DFT results

Crystal  Symmetry  Case  Method  Remark  Result
Sr2TaNbO7  Amm2  -  r2SCAN  -  mean distance from Nb to its 6 nearest neighbours 2.000 Å
Hf₅ZrCoIn₂ intermetallic  Amm2, no. 38  -  r2SCAN  -  density of states within about 0.4 eV of the Fermi level 0.931 states/eV per atom; energy of mixing from Zr6CoIn2 and Hf6CoIn2 in the P-62m structure 11.19 meV/atom
indium aluminum arsenide In₅AlAs₆  P1̄, no. 2  neutral missing indium atom (site 1 of 3), 36-atom cell, μi = μi(pure element)  rMS-RPBEl  doubtful: it includes the strain energy of another functional's geometry  formation energy 0.66 eV
Sr3AsBi  Pmmn  (100) surface, 7.2 Å film  HSE06  -  theoretical smallest direct gap 0.407 eV
rubidium indium bismuth bromide Rb₂InBiBr₆  R3, no. 146  strontium-for-rubidium substitution (site 1 of 2), substitution level 1/6  HSE06  doubtful: it includes the strain energy of another functional's geometry  substitution energy -0.18 eV
PtSTe  P21/m  -  vdW-DF2  doubtful: it includes the strain energy of another functional's geometry  formation energy -0.11 eV per atom
Fe₂Al intermetallic  I4₁/amd, no. 141  (0 0 1) surface plane, thickness t = 5.6 Å  GAM  -  density of states within about 0.2 eV of the Fermi level 0.566 states/eV per atom; spin polarisation near the Fermi level -52.74 %; largest spin moment on one atom 2.646 μB
palladium cobalt copper oxide Pd₂CoCuO₄  P2/m, no. 10  -  PBEsol  -  net magnetic moment 0.13 μB per atom